Simulation summary

HSE06 predicts that the (001) surface plane of HfTi₄C₅ (space group I4/m) (8.7 Å film) (remark: doubtful) has a workfunction of 4.3 eV.

HSE06 gives the (100) surface plane of Ca₂Ir₂In (space group P4/mbm) (6.9 Å film) a workfunction of 2.9 eV.

PBEsol gives the (11-20) surface of HfTiV2N4 (space group R3m) (6.0 Å film) a workfunction of 3.5 eV.

LDA predicts that a 2D form of MnCoSe₂ (space group P4̄m2) (4 layers) (remark: doubtful) has a workfunction of 4.6 eV.

PBEsol predicts that a neutral gold vacancy (V_Au) in a sheet of AuCoF₆ (32-atom cell) has a workfunction of 7.8 eV.

PBEsol gives the (010) surface plane of MgIrP (space group P2₁/c) (7.7 Å film) a workfunction of 4.4 eV.

v2-sregTM gives the (001) surface plane of Al₁₂Si (space group Im3̄) (11.4 Å film) a workfunction of 4.1 eV.

PBEsol gives the (010) surface of YScMn2CSi2 (space group Cm) (9.2 Å film) a workfunction of 4.0 eV.

r2SCAN+SOC predicts that the (100) surface of RuPt4Pd3 (space group I4/mmm) (9.7 Å film) has a workfunction of 5.3 eV.

LDA gives the (100) surface plane of HfMoN (space group P4/nmm) (9.5 Å film) a workfunction of 3.8 eV.

BEEF-vdW gives the (110) surface plane of Zr₃AlN (space group Cmcm) (6.4 Å film) a workfunction of 3.6 eV.

PBEsol predicts that the (112̄0) surface plane of TaNi₂P₂ (space group P3̄m1) (14.6 Å film) has a workfunction of 4.8 eV.

PBEsol+SOC gives a (0001) film of Rh2Ni3 (about 10 Å thick ({111} on the underlying cubic axes)) a workfunction of 5.0 eV.

r2SCAN+rVV10 predicts that the (110) surface plane of CoNi₂Cu₂Al₅ (space group P4mm) (8.2 Å film) has a workfunction of 4.8 eV.

PBEsol gives the (0001) surface plane of NbNi₃ (space group R3̄m) (19.2 Å film) a workfunction of 5.0 eV.

r2SCAN gives the (11-20) surface of Pt3Ni4 (space group R3m) (5.3 Å film) a workfunction of 4.8 eV.

HSE03 gives the (101) surface plane of Pd₅Cu₄ (space group I4/mmm) (10.1 Å film) a workfunction of 4.8 eV.

HSE12s gives the (110) surface plane of Au₂AgZn (space group P4/mmm) (6.3 Å film) a workfunction of 4.4 eV.

PBEsol gives the (100) surface of V2WCr3 (space group Cmmm) (6.2 Å film) a workfunction of 4.9 eV.

HSE06 gives the (110) surface plane of FeSi-type PdAl (10.3 Å film) a workfunction of 4.6 eV.

PBEsol predicts that the (001) surface plane of CoNi₄ (space group I4/m) (3.5 Å film) has a workfunction of 5.1 eV.

r2SCAN gives the (010) surface of Ti2TaRu3 (space group Cmmm) (13.0 Å film) a workfunction of 4.6 eV.

rev-vdW-DF2 gives the (101̄0) surface plane of ZrNiAl-type LaPdSn (19.7 Å film) a workfunction of 2.9 eV.

PBEsol gives the (110) surface plane of Sc₂CoIn (space group P4/mmm) (8.9 Å film) a workfunction of 3.9 eV.